First-principles data

At the r2SCAN+U+rVV10 level, triclinic Tc3FeMnCu2LaO12 in P1 shows a stabilization energy of the most stable spin configuration found, collinear or not, relative to the trial's own configuration of 0.0 meV per magnetic atom, a non-collinear energy gain ΔE at fixed cell and atomic positions of 0.0 meV per magnetic atom, an energy lowering from the most stable collinear to a non-collinear spin structure of 0.0 meV per magnetic atom, a stabilisation energy of non-coplanar magnetic order with respect to the lowest-energy planar or collinear order of 0.0 meV per magnetic atom, an energy gain of the most stable spin configuration, collinear or otherwise, over ferromagnetic alignment of 164 meV per magnetic atom and a net magnetization after relaxing the spin orientations of 0.00 T.
According to r2SCAN+rVV10, Pt3Se2 in C2/m has an atomic volume of 18.4 A^3/atom.
According to PBEsol, orthorhombic Ru2Co2YLa in Imm2 has a site magnetic moment (max.) of 0.83 μ_B, a μ_0M_s of 0.00 T, an absolute DOS spin polarization at EF of 0.00 % and a FM stabilisation energy against the most favourable competing order of -16 meV per magnetic atom.
At the r2SCAN level, tetragonal V2Ti2Sr3NaN8 in P4mm shows an atomic volume of 13.9 A^3/atom.